First-principles data

At the HSE06+D3 level, a sheet of monoclinic palladium tin sulfide (PdSnS₄) (P2/m) (1 layer) shows an electron affinity (EA) of 5.2 eV.